First-principles data

Q: What does CCSD(T)//ωB97X-D3(BJ) give for the gas-phase ion-pair formation e⁻ + ZrEt → Zr⁺ + C2H5⁻ + e⁻ (remark: not checked against measurements; a ground state's spin is unsure; an atom's spin-orbit lowering may be too small)?
A: The thermochemical onset at 0 K is 9.24 eV.

Q: What does B2GP-PLYP-D3(BJ)//ωB97X-D3(BJ) give for the gas-phase dissociative electron attachment e⁻ + Pd(O2CH)2 → Pd(O2CH) + O2CH⁻ (remark: not checked against measurements)?
A: The thermochemical onset at 0 K is -0.14 eV.

Task: estimate the r2SCAN-D4//ωB97X-D3(BJ) result for the gas-phase dissociative electron attachment e⁻ + SnCl3(OMe) → SnCl2(OMe) + Cl⁻ (remark: not checked against measurements).
Answer: thermochemical onset at 0 K -0.10 eV

Q: What does B2GP-PLYP-D3(BJ)//ωB97X-D3(BJ) give for the gas-phase dissociative ionization e⁻ + RhBr(CO)2 → RhBr(CO) + CO⁺ + 2 e⁻ (remark: not checked against measurements)?
A: The thermochemical onset at 0 K is 16.16 eV.

Q: What does B2GP-PLYP-D3(BJ)//ωB97X-D3(BJ) give for the gas-phase dissociative electron attachment e⁻ + Rh(MeCp)(C2H4)2 → Rh(MeCp)(C2H4)⁻ + C2H4 (remark: not checked against measurements)?
A: The thermochemical onset at 0 K is 0.99 eV.

Q: What does CCSD(T)//ωB97X-D3(BJ) give for the gas-phase reaction e + NbH$_5$ → NbH$_4$ + H⁺ + 2e (remark: not checked against measurements)?
A: The thermochemical onset at 0 K is 15.99 eV.

Q: What does CCSD(T)//ωB97X-D3(BJ) give for the gas-phase dissociative electron attachment e⁻ + HfCpH3 → HfH3 + Cp⁻ (remark: not checked against measurements)?
A: The thermochemical onset at 0 K is 3.21 eV.

Q: What does PBE0-D3(BJ)//ωB97X-D3(BJ) give for the gas-phase dissociative electron attachment e⁻ + RuCp2 → RuCp⁻ + Cp (remark: not checked against measurements; a ground state's spin is unsure)?
A: The thermochemical onset at 0 K is 5.30 eV.